compound; system; theory; remark; result
α-cristobalite SiO2(101) with single silanols (one OH per surface Si) at 4.9 per nm²; "reaction O-AlEt2* + NH3 → O-AlEt(NH2)* + C2H6 (co-reactant's ligand exchange; following O-H* + AlEt3 → O-AlEt2* + C2H6; the grafted Al is bonded to one O and one OH of the surface), 1.63 nm² cell"; r²SCAN+rVV10; -; "product-state bond length of the newly formed Al–N bond 1.79 Å; product-state bond length of the newly formed H–O bond 0.99 Å"
AlN(10-10) with NH2 on every surface Al and H on every surface N, one per atom; "reaction N-H* + N-AlMe(OiPr)* → (N)2Al(OiPr)* + CH4 (later ligand exchange; following N-H* + AlMe2(OiPr) → N-AlMe(OiPr)* + CH4; the grafted Al is bonded to one N and one NH2 of the surface), 0.93 nm² cell"; r²SCAN+rVV10; may be largely strain; product-state bond length of the newly formed Al–N bond 1.83 Å
bare GaN(10-10) surface; "reaction Al(CH3)3(g) → Al(CH3)2* + CH3* (dissociative adsorption; Al(CH3)2 goes to the N atom and CH3 to the Ga atom) at two top atoms that surface each other across a trough (bare Ga and bare N), 1.32 nm² cell"; r²SCAN+rVV10; -; "product-state bond length of the newly formed Al–N bond 1.89 Å; product-state bond length of the newly formed C–Ga bond 2.00 Å"